Relaxed structures from a DFT study of Ca on Ga's site at the threading mixed (a+c) dislocation in GaN (P63mc)

They can include metastable forms and reference structures, such as a clean host or a free molecule. Learned potentials proposed many of the starting structures, and made any amorphous part.

The defect in the dipole's cell (CaGa335N336, charge +1), relaxed in r2SCAN:
672
Lattice="19.2073 -19.3712 2.4399 18.9034 19.3712 -3.2153 0 0 10.3674" pbc="T T T"
N 16.958 11.982 -1.866
N 21.718 9.209 -1.759
N 20.172 11.977 -1.753
N 23.339 11.991 -1.784
N 15.48 14.826 -1.817
N 18.728 14.759 -1.663
Ga 13.679 10.148 -1.55
N 21.92 14.758 -1.637
N 17.448 17.562 -1.458
Ga 28.06 7.471 -1.446
N 20.624 17.531 -1.441
Ga 16.897 10.105 -1.272
Ga 26.453 10.172 -1.349
Ga 15.342 12.927 -1.319
Ga 24.927 7.429 -1.158
Ga 23.304 10.158 -1.162
Ga 24.937 12.919 -1.178
Ga 18.555 7.343 -1.13
Ga 21.768 7.385 -1.063
Ga 20.119 10.126 -1.139
Ga 18.576 12.889 -1.128
Ga 21.775 12.904 -1.085
Ga 26.661 4.738 -1.043
Ga 17.157 15.687 -1.008
Ga 20.35 4.61 -0.894
Ga 23.536 4.648 -0.903
Ga 20.359 15.667 -0.942
Ga 35.362 0.976 -0.659
Ga 25.46 1.914 -0.651
Ga 28.592 2.055 -0.749
Ga 19.081 18.447 -0.727
Ga 32.386 0.955 -0.638
Ga 19.147 1.822 -0.611
Ga 22.306 1.865 -0.608
Ga 30.289 -0.556 -0.483
N 32.684 4.911 -0.515
Ga 21.06 -0.928 -0.284
Ga 24.215 -0.894 -0.303
Ga 27.348 -0.824 -0.313
N 7.074 4.636 -0.287
Ga 34.182 3.848 -0.175
Ga 12.85 0.538 -0.125
N 10.35 4.569 -0.114
N 8.858 7.387 -0.066
Ga 26.211 -3.648 0.033
Ga 9.879 0.841 0.029
Ga 3.564 0.916 0.039
Ga 6.727 0.911 0.033
N 31.312 -4.407 0.125
Ca 31.303 3.244 0.085
N 10.522 10.194 0.099
N 12.119 7.314 0.22
Ga 16.797 -3.792 0.314
Ga 29.485 -3.595 0.255
Ga 5.438 3.692 0.253
Ga 8.649 3.66 0.327
N 13.717 4.4 0.405
Ga 7.204 6.462 0.447
N 13.723 10.166 0.422
N 28.031 7.424 0.488
Ga 11.924 3.569 0.556
Ga 10.425 6.404 0.638
N 15.333 7.273 0.595
N 26.418 10.171 0.593
N 15.376 12.952 0.648
Ga 31.275 -6.314 0.729
N 12.202 -4.758 0.721
N 16.921 10.111 0.694
Ga 15.403 -6.57 0.825
N 18.575 7.322 0.833
N 24.92 7.407 0.788
N 20.121 10.127 0.818
N 23.288 10.16 0.788
N 18.574 12.908 0.832
N 24.895 12.942 0.77
N 10.64 -7.421 0.886
N 17.139 4.499 0.937
N 26.641 4.673 0.891
N 21.776 7.369 0.891
Ga 12.081 9.191 0.867
N 21.751 12.923 0.869
N 33.479 -1.677 0.98
N 23.547 4.618 1.048
N 29.825 4.669 0.973
Ga 13.674 6.278 1.019
Ga 29.663 6.58 1.002
N 17.131 15.717 0.952
N 20.321 15.698 1.014
N 20.378 4.577 1.066
Ga 28.033 9.263 1.083
Ga 13.697 12.036 1.073
N 7.55 -7.384 1.247
Ga 13.845 -4.049 1.179
Ga 33.126 -3.565 1.242
N 28.631 1.96 1.197
Ga 15.28 9.161 1.192
N 19.034 18.487 1.226
Ga 12.276 -6.567 1.331
N 9.221 -4.658 1.267
N 35.342 1.02 1.3
N 32.209 1.288 1.3
N 19.177 1.778 1.348
N 22.341 1.832 1.349
N 25.5 1.869 1.308
Ga 16.939 11.967 1.35
N 30.291 -0.608 1.448
N 16.017 1.632 1.357
Ga 16.958 6.393 1.412
Ga 26.528 6.525 1.379
Ga 18.516 9.191 1.412
Ga 24.888 9.248 1.368
Ga 23.342 11.99 1.45
Ga 15.458 14.778 1.394
Ga 10.697 -9.215 1.514
N 6.156 -4.607 1.497
Ga 21.723 9.222 1.471
Ga 20.16 11.97 1.473
N 11.199 -1.979 1.562
N 27.369 -0.875 1.637
Ga 15.616 3.503 1.596
Ga 28.192 3.781 1.559
Ga 20.199 6.447 1.565
Ga 23.385 6.478 1.552
Ga 18.705 14.736 1.559
Ga 21.902 14.743 1.592
N 8.053 -1.846 1.681
N 14.766 -1.364 1.704
N 17.91 -1.057 1.726
N 21.089 -0.965 1.672
N 24.247 -0.929 1.652
Ga 35.142 -0.869 1.723
Ga 25.15 3.732 1.733
Ga 9.161 -6.493 1.785
Ga 10.827 -3.815 1.847
N 4.89 -1.833 1.754
N 12.834 0.569 1.805
Ga 18.82 3.649 1.757
Ga 22.008 3.696 1.794
N 34.041 3.86 1.766
Ga 17.427 17.525 1.767
Ga 20.598 17.508 1.786
Ga 32.116 -0.639 1.901
N 19.881 -3.747 2.02
N 23.038 -3.716 1.95
N 26.242 -3.689 1.995
N 3.584 0.941 1.994
N 6.75 0.94 1.987
N 9.893 0.883 1.98
Ga 27.126 0.997 2.034
Ga 30.265 1.296 2.043
N 23.064 -14.729 2.109
Ga 7.762 -3.703 2.134
Ga 17.674 0.828 2.111
Ga 20.809 0.908 2.093
Ga 23.964 0.943 2.073
Ga 33.842 1.996 2.094
N 30.708 4.119 2.141
N 19.902 -14.723 2.164
N 24.822 -11.976 2.243
N 21.625 -6.489 2.184
N 24.816 -6.47 2.172
N 29.504 -3.594 2.199
N 5.456 3.718 2.211
N 16.813 -14.655 2.323
N 21.625 -11.983 2.251
N 20.093 -9.245 2.343
N 23.267 -9.231 2.252
N 26.484 -9.21 2.317
N 28.055 -6.42 2.327
N 16.775 -3.876 2.251
Ga 4.627 -3.692 2.252
Ga 14.654 0.576 2.252
N 8.678 3.697 2.289
N 18.473 -11.962 2.399
N 18.479 -6.528 2.363
Ga 19.558 -1.884 2.444
Ga 22.714 -1.848 2.395
Ga 25.868 -1.814 2.396
Ga 29.02 -1.724 2.376
Ga 12.88 -1.402 2.407
Ga 9.702 -1.001 2.384
Ga 6.515 -0.93 2.446
N 7.226 6.483 2.407
Ga 19.609 -18.457 2.503
Ga 16.395 -2.031 2.532
Ga 3.342 -0.925 2.48
N 11.957 3.593 2.515
N 16.944 -9.232 2.597
Ga 32.477 4.757 2.616
N 10.461 6.424 2.605
Ga 21.473 -15.687 2.705
N 15.342 -11.882 2.7
N 31.341 -6.31 2.706
Ga 21.492 -4.627 2.69
Ga 24.665 -4.599 2.672
Ga 11.561 1.697 2.714
Ga 2.036 1.845 2.716
Ga 5.205 1.849 2.702
Ga 8.38 1.816 2.721
Ga 18.345 -15.675 2.805
Ga 23.215 -12.912 2.839
Ga 23.234 -7.38 2.84
N 15.34 -6.546 2.763
Ga 27.918 -4.527 2.805
N 12.116 9.187 2.839
Ga 20.055 -12.919 2.915
Ga 21.692 -10.158 2.923
Ga 24.869 -10.136 2.905
Ga 20.088 -7.41 2.941
Ga 26.437 -7.345 2.901
Ga 18.392 -4.677 2.855
Ga 7.091 4.609 2.935
N 29.515 6.639 2.943
Ga 28.081 -10.126 3.034
N 13.783 -9.219 3
N 13.724 -3.77 2.998
N 13.736 6.29 2.997
N 27.955 9.276 3.024
N 13.719 12.051 3.046
Ga 16.924 -12.867 3.12
Ga 18.548 -10.156 3.094
Ga 29.676 -7.292 3.141
Ga 10.355 4.525 3.098
N 12.182 -11.879 3.196
Ga 16.972 -7.423 3.223
N 33.115 -3.548 3.196
Ga 8.845 7.369 3.15
N 15.31 9.161 3.164
N 12.208 -6.515 3.27
Ga 15.317 -4.708 3.324
N 26.451 6.488 3.323
N 24.852 9.233 3.315
Ga 10.487 10.178 3.311
N 16.959 11.98 3.316
Ga 15.42 -10.113 3.422
Ga 31.365 -4.453 3.365
N 16.984 6.373 3.378
Ga 12.078 7.286 3.43
N 18.53 9.186 3.373
N 21.714 9.21 3.424
N 20.171 11.978 3.431
N 23.336 11.993 3.4
N 15.482 14.821 3.363
Ga 13.829 -12.782 3.53
N 10.631 -9.196 3.451
N 15.545 3.517 3.532
N 28.085 3.74 3.479
N 20.187 6.422 3.522
N 23.343 6.445 3.503
N 18.726 14.76 3.521
N 21.919 14.759 3.547
Ga 13.757 4.411 3.642
Ga 29.62 4.851 3.616
Ga 13.678 10.147 3.633
Ga 13.839 -7.425 3.662
N 9.099 -6.457 3.727
N 35.095 -0.826 3.676
N 18.776 3.619 3.715
N 21.956 3.652 3.748
N 25.075 3.68 3.681
Ga 28.011 7.51 3.742
N 20.624 17.53 3.742
N 17.446 17.563 3.727
N 10.73 -3.733 3.782
N 32.069 -0.594 3.829
Ga 15.297 7.279 3.806
Ga 26.44 10.186 3.834
Ga 12.267 -10.091 3.864
Ga 16.896 10.104 3.911
Ga 15.343 12.925 3.862
Ga 12.348 -4.715 3.968
N 20.76 0.859 4.046
N 23.914 0.892 4.028
N 27.098 0.968 3.993
N 30.296 1.386 3.97
N 33.824 2.067 4.035
Ga 24.909 7.431 4.023
Ga 20.116 10.128 4.044
Ga 23.298 10.161 4.022
Ga 24.933 12.924 4.006
Ga 10.706 -7.403 4.132
N 7.694 -3.657 4.079
N 17.627 0.789 4.06
Ga 17.088 4.55 4.15
Ga 26.601 4.725 4.146
Ga 18.551 7.343 4.053
Ga 21.759 7.387 4.12
Ga 18.575 12.889 4.055
Ga 21.773 12.905 4.099
N 4.575 -3.656 4.203
Ga 33.468 -1.757 4.21
N 14.618 0.55 4.185
Ga 17.154 15.687 4.174
Ga 20.358 15.667 4.241
N 22.668 -1.897 4.349
N 28.966 -1.767 4.323
N 12.825 -1.326 4.343
N 9.642 -0.95 4.343
Ga 20.339 4.61 4.29
Ga 23.508 4.648 4.283
N 19.509 -1.938 4.398
N 25.83 -1.86 4.35
N 3.289 -0.886 4.434
N 6.456 -0.884 4.402
N 19.617 -18.424 4.46
Ga 7.579 -7.387 4.485
Ga 9.251 -4.683 4.51
N 16.393 -2.108 4.483
Ga 35.332 0.966 4.533
Ga 25.458 1.909 4.528
Ga 28.586 2.097 4.457
Ga 19.081 18.446 4.455
N 21.445 -4.667 4.642
N 24.642 -4.629 4.632
Ga 32.212 1.231 4.569
Ga 15.99 1.71 4.58
Ga 19.145 1.821 4.572
Ga 22.304 1.863 4.575
N 32.455 4.729 4.634
N 21.471 -15.663 4.659
Ga 6.151 -4.623 4.732
Ga 30.303 -0.526 4.701
N 11.498 1.78 4.672
N 1.986 1.883 4.669
N 5.16 1.888 4.656
N 8.339 1.863 4.677
N 18.296 -15.643 4.757
N 23.221 -12.896 4.793
N 23.216 -7.394 4.794
N 18.316 -4.736 4.799
N 27.919 -4.562 4.774
Ga 11.147 -2.067 4.796
N 20.039 -12.905 4.864
N 21.676 -10.156 4.874
N 24.875 -10.13 4.862
N 20.043 -7.431 4.888
N 26.444 -7.354 4.864
Ga 8.021 -1.88 4.907
Ga 14.737 -1.282 4.942
Ga 17.887 -0.995 4.949
Ga 21.06 -0.93 4.9
Ga 24.217 -0.898 4.881
Ga 27.351 -0.826 4.869
Ga 34.112 3.803 4.938
N 7.071 4.636 4.896
N 18.509 -10.162 5.039
N 28.106 -10.122 5
Ga 4.862 -1.855 4.982
N 16.883 -12.862 5.066
N 29.714 -7.302 5.115
Ga 12.849 0.538 5.059
N 10.348 4.569 5.069
N 8.857 7.387 5.117
Ga 18.084 -17.507 5.218
N 16.901 -7.457 5.166
Ga 23.01 -3.687 5.178
Ga 26.21 -3.649 5.218
Ga 9.878 0.841 5.213
Ga 3.56 0.917 5.222
Ga 6.726 0.911 5.217
Ga 23.09 -14.755 5.338
N 15.202 -4.797 5.261
N 31.316 -4.41 5.312
Ga 19.864 -3.711 5.254
N 10.522 10.195 5.283
Ga 19.924 -14.758 5.399
N 15.356 -10.136 5.365
Ga 21.622 -6.468 5.416
Ga 24.797 -6.445 5.398
Ga 29.489 -3.587 5.438
Ga 5.434 3.692 5.436
N 12.118 7.313 5.404
N 13.734 -12.765 5.484
Ga 21.648 -11.997 5.484
Ga 24.829 -11.986 5.469
Ga 23.269 -9.224 5.482
Ga 26.469 -9.206 5.539
Ga 28.019 -6.399 5.547
Ga 16.796 -3.792 5.498
Ga 8.647 3.66 5.51
Ga 16.794 -14.703 5.574
Ga 18.507 -11.991 5.635
Ga 20.114 -9.243 5.579
N 13.766 -7.453 5.601
Ga 18.498 -6.505 5.605
N 13.715 4.401 5.587
N 29.574 4.815 5.563
Ga 7.203 6.462 5.631
N 13.723 10.164 5.606
Ga 11.923 3.569 5.74
N 27.977 7.487 5.679
N 12.196 -10.087 5.803
Ga 16.985 -9.255 5.841
Ga 10.424 6.404 5.822
N 15.332 7.272 5.779
N 26.405 10.191 5.779
N 15.381 12.94 5.83
Ga 15.391 -11.953 5.945
Ga 31.275 -6.317 5.913
N 12.202 -4.756 5.905
Ga 31.217 4.038 5.906
N 16.921 10.107 5.877
Ga 15.401 -6.57 6.008
N 18.573 7.321 6.017
N 24.901 7.416 5.969
N 20.119 10.128 6.002
N 23.281 10.165 5.972
N 18.574 12.907 6.015
N 24.891 12.95 5.955
N 10.637 -7.414 6.071
N 17.138 4.498 6.121
N 26.613 4.692 6.095
Ga 29.626 6.657 6.077
N 21.769 7.37 6.075
Ga 12.08 9.19 6.05
N 21.749 12.925 6.052
N 17.132 15.714 6.136
Ga 13.848 -9.24 6.239
N 33.482 -1.691 6.17
N 23.536 4.621 6.236
Ga 13.673 6.277 6.203
N 20.322 15.699 6.197
N 20.374 4.577 6.25
Ga 28.02 9.3 6.28
Ga 13.698 12.032 6.257
N 7.544 -7.374 6.428
Ga 13.846 -4.048 6.363
Ga 33.123 -3.578 6.412
N 28.646 2.028 6.421
Ga 15.279 9.159 6.375
N 19.035 18.487 6.409
Ga 12.266 -11.861 6.452
Ga 12.275 -6.566 6.514
N 9.22 -4.655 6.45
N 35.339 1.024 6.493
N 32.22 1.313 6.508
N 16.017 1.631 6.541
N 19.176 1.778 6.531
N 22.341 1.832 6.532
N 25.498 1.877 6.485
Ga 16.942 11.96 6.534
N 30.279 -0.548 6.625
Ga 16.957 6.392 6.596
Ga 26.508 6.55 6.564
Ga 18.516 9.189 6.596
Ga 24.881 9.256 6.552
Ga 23.34 11.993 6.634
Ga 15.469 14.756 6.578
Ga 10.684 -9.21 6.693
N 6.154 -4.603 6.679
N 11.199 -1.978 6.746
Ga 28.212 3.855 6.678
Ga 20.196 6.446 6.75
Ga 23.377 6.482 6.738
Ga 21.72 9.223 6.655
Ga 20.16 11.97 6.657
Ga 18.707 14.735 6.742
N 24.247 -0.927 6.835
N 27.37 -0.859 6.817
Ga 15.616 3.502 6.781
Ga 21.902 14.744 6.776
N 4.889 -1.832 6.937
N 8.053 -1.845 6.864
N 14.766 -1.365 6.888
N 17.91 -1.058 6.91
N 21.088 -0.967 6.856
Ga 35.141 -0.863 6.909
Ga 18.819 3.649 6.942
Ga 25.138 3.734 6.918
N 34.133 3.881 6.889
Ga 9.158 -6.488 6.968
Ga 10.826 -3.814 7.031
Ga 32.11 -0.635 7.026
N 12.834 0.569 6.988
Ga 22.004 3.696 6.978
Ga 17.43 17.523 6.95
Ga 20.599 17.507 6.97
N 23.037 -3.716 7.134
N 18.031 -17.464 7.17
N 19.879 -3.75 7.205
N 26.244 -3.681 7.179
N 3.586 0.94 7.177
N 6.751 0.94 7.171
N 9.894 0.884 7.164
Ga 27.138 1.017 7.196
Ga 30.347 1.398 7.238
N 19.881 -14.725 7.347
N 23.057 -14.73 7.292
Ga 7.761 -3.701 7.317
Ga 17.674 0.827 7.295
Ga 20.809 0.907 7.276
Ga 23.967 0.945 7.255
Ga 33.838 2.036 7.268
N 21.62 -11.985 7.435
N 24.82 -11.976 7.426
N 23.265 -9.231 7.436
N 21.624 -6.491 7.368
N 24.817 -6.467 7.356
N 16.775 -3.877 7.435
Ga 4.625 -3.69 7.436
N 29.508 -3.574 7.379
Ga 14.655 0.576 7.436
N 5.461 3.717 7.393
N 16.756 -14.655 7.511
N 20.089 -9.248 7.526
N 26.484 -9.208 7.501
N 18.475 -6.535 7.548
N 28.057 -6.413 7.511
Ga 29.03 -1.694 7.547
N 8.68 3.697 7.473
N 18.462 -11.969 7.58
Ga 19.558 -1.886 7.628
Ga 22.716 -1.847 7.578
Ga 25.873 -1.805 7.578
Ga 12.879 -1.401 7.59
Ga 9.702 -1 7.567
Ga 6.515 -0.929 7.63
N 7.227 6.483 7.591
Ga 19.6 -18.455 7.688
Ga 16.395 -2.032 7.716
Ga 3.342 -0.925 7.663
N 11.958 3.593 7.699
N 16.933 -9.251 7.783
N 31.172 3.756 7.753
N 10.462 6.424 7.788
Ga 21.461 -15.686 7.886
N 15.321 -11.935 7.887
N 15.342 -6.547 7.946
N 31.342 -6.313 7.89
Ga 21.492 -4.628 7.873
Ga 24.667 -4.595 7.855
Ga 11.562 1.697 7.897
Ga 2.039 1.845 7.898
Ga 5.206 1.849 7.885
Ga 8.38 1.816 7.904
Ga 18.313 -15.674 7.98
Ga 23.213 -12.913 8.022
Ga 23.234 -7.38 8.023
Ga 18.39 -4.682 8.038
Ga 27.924 -4.516 7.986
Ga 32.779 4.789 7.99
N 29.571 6.593 8.037
N 12.117 9.187 8.023
Ga 20.049 -12.921 8.097
Ga 21.69 -10.159 8.107
Ga 24.868 -10.135 8.088
Ga 20.087 -7.413 8.124
Ga 26.438 -7.341 8.084
Ga 7.093 4.609 8.118
Ga 28.08 -10.125 8.218
N 13.787 -9.219 8.179
N 13.727 -3.77 8.183
N 13.738 6.29 8.181
N 27.977 9.25 8.22
N 13.718 12.053 8.23
Ga 16.925 -12.882 8.315
Ga 18.546 -10.162 8.278
Ga 29.675 -7.291 8.325
Ga 10.356 4.525 8.282
Ga 8.846 7.37 8.334
N 15.311 9.161 8.348
N 12.202 -11.855 8.385
Ga 16.967 -7.434 8.406
N 33.131 -3.586 8.37
N 12.212 -6.515 8.454
Ga 15.319 -4.71 8.507
Ga 31.369 -4.458 8.548
N 26.476 6.493 8.504
N 24.859 9.23 8.498
Ga 10.487 10.178 8.495
Ga 15.408 -10.136 8.603
N 10.632 -9.193 8.635
Ga 29.837 4.831 8.572
N 16.987 6.373 8.562
Ga 12.079 7.287 8.613
N 18.531 9.186 8.557
Ga 13.809 -12.812 8.683
N 15.549 3.517 8.717
N 28.264 3.834 8.721
N 20.194 6.422 8.707
N 23.359 6.446 8.688
Ga 13.843 -7.426 8.845
Ga 13.76 4.411 8.827
N 9.099 -6.454 8.911
N 35.091 -0.831 8.863
N 18.784 3.62 8.9
N 21.976 3.656 8.933
N 25.129 3.689 8.864
N 10.731 -3.732 8.966
N 32.054 -0.731 8.966
Ga 15.299 7.279 8.99
Ga 12.276 -10.071 9.055
Ga 12.349 -4.715 9.151
N 17.629 0.79 9.244
N 20.762 0.862 9.23
N 23.918 0.899 9.211
N 27.09 0.982 9.154
N 30.33 1.314 9.186
N 33.824 2.076 9.23
Ga 10.707 -7.398 9.314
N 7.694 -3.655 9.263
Ga 17.093 4.55 9.334
N 4.574 -3.653 9.387
Ga 33.491 -1.837 9.371
N 14.619 0.55 9.368
N 22.669 -1.894 9.532
N 25.828 -1.853 9.532
N 28.948 -1.779 9.501
N 12.826 -1.326 9.526
N 9.643 -0.95 9.527
N 19.621 -18.427 9.643
N 19.51 -1.936 9.582
N 3.29 -0.885 9.617
N 6.456 -0.884 9.585
Ga 7.574 -7.374 9.672
Ga 9.251 -4.681 9.694
N 16.394 -2.108 9.666
N 21.485 -15.664 9.84
N 21.446 -4.665 9.825
N 24.643 -4.627 9.815
Ga 15.991 1.71 9.764
N 5.162 1.888 9.84
N 18.336 -15.646 9.929
Ga 6.149 -4.618 9.916
N 11.499 1.78 9.856
N 1.992 1.884 9.852
N 8.341 1.864 9.861
N 20.047 -12.903 10.047
N 23.225 -12.895 9.976
N 24.876 -10.13 10.046
N 23.218 -7.393 9.977
N 26.444 -7.355 10.047
N 18.317 -4.733 9.982
N 27.916 -4.565 9.956
Ga 11.147 -2.066 9.979
N 21.679 -10.154 10.057
N 20.046 -7.428 10.071
Ga 8.022 -1.879 10.091
Ga 14.737 -1.281 10.126
Ga 17.888 -0.995 10.132
N 18.516 -10.156 10.222
N 28.107 -10.122 10.184
Ga 4.862 -1.854 10.166
N 16.904 -12.853 10.256
N 16.904 -7.454 10.347
N 29.714 -7.301 10.299
Ga 18.089 -17.507 10.392
N 15.203 -4.797 10.444
Ga 19.865 -3.709 10.437
Ga 23.011 -3.684 10.361
Ga 23.098 -14.755 10.521
N 15.362 -10.127 10.54
Ga 19.947 -14.756 10.581
N 13.763 -12.779 10.613
Ga 21.623 -6.466 10.6
Ga 24.798 -6.443 10.582
Ga 16.857 -14.702 10.742
Ga 21.654 -11.994 10.668
Ga 24.832 -11.985 10.652
Ga 23.272 -9.223 10.666
Ga 26.469 -9.206 10.723
Ga 28.018 -6.401 10.729
Ga 18.522 -11.982 10.823
Ga 20.118 -9.238 10.763
N 13.767 -7.456 10.785
Ga 18.5 -6.502 10.788
N 12.208 -10.099 10.992
Ga 16.991 -9.249 11.023
Ga 15.405 -11.938 11.127
Ga 13.856 -9.24 11.429
Ga 12.313 -11.879 11.624
N 18.049 -17.46 12.347
